Ba7In(BO3)6 (R-3)
functional: r2SCAN
remark: without LO-TO splitting
highest-frequency Γ mode without LO–TO splitting: 1243 1/cm

CaTe4Y2 (P2/m), temperature: 600 K
functional: r²SCAN+rVV10
phonon frequency at which cumulative κ_lat reaches 50% of the total: 46 1/cm
phonon frequency at which cumulative κ_lat reaches 90% of the total: 112 1/cm

Cs2ZrO3 (Cmcm)
functional: r2SCAN
volume: 21.8 Å³/atom

Ga3RuSc (Pm-3m)
functional: r2SCAN
relative increase in electrical resistivity with temperature at 300 K: 0.36 % per K
77 K resistivity: 4.9 μΩ cm
ρ_wire (8 nm, 300 K, best of three axes): 61 μΩ cm
current-weighted electron mean free path at 300 K: 8.2 nm
Drude lifetime τD at T = 300 K: 13 fs
electronic part of the thermal conductivity at 300 K derived from the electrical resistivity via the W–F law: 25 W m⁻¹ K⁻¹

KSmPdO3 (C2/m), at 300 K
functional: r2SCAN
phonon frequency at which cumulative κ_lat reaches 50% of the total: 51 1/cm
phonon frequency at which cumulative κ_lat reaches 90% of the total: 197 1/cm

Mg3Fe2O7 (Cmc21)
functional: r²SCAN+U
square root of the per-axis mean-square displacement (MSD) of Mg at 298 K: 0.082 angstrom
square root of the per-axis mean-square displacement (MSD) of Fe at 298 K: 0.062 angstrom
square root of the per-axis mean-square displacement (MSD) of O at 298 K: 0.077 angstrom

Pb6Se5 (C2/m)
functional: r²SCAN with spin–orbit coupling
remark: The undoped crystal's own electrons and holes change the coefficient by 10 μV/K or more up to 10²⁰ per cm³ at 300 K, up to 10²¹ at 600 K and up to 10²¹ at 900 K, and the second set's often at heavier doping and lower temperature too. Those values, of which some even have their sign reversed, hang on the overlap, and on giving electrons and holes the same relaxation time. r2SCAN can close a real gap. HSE06 gives these bands no gap
undoped electrical conductivity over relaxation time along the best-conducting direction at 300 K: 56 ×10¹⁸ per Ω m s
undoped electrical conductivity over relaxation time along the best-conducting direction at 600 K: 68 ×10¹⁸ per Ω m s
undoped electrical conductivity over relaxation time along the best-conducting direction at 900 K: 81 ×10¹⁸ per Ω m s
σ2/τ (undoped, 300 K): 45 ×10¹⁸ per Ω m s
σ2/τ (undoped, 600 K): 51 ×10¹⁸ per Ω m s
σ2/τ (undoped, 900 K): 58 ×10¹⁸ per Ω m s

MoSI (F-43m)
functional: r2SCAN
square root of the per-axis mean-square displacement (MSD) of Mo at 0 K: 0.033 angstrom
square root of the per-axis mean-square displacement (MSD) of S at 0 K: 0.047 angstrom
square root of the per-axis mean-square displacement (MSD) of I at 0 K: 0.037 angstrom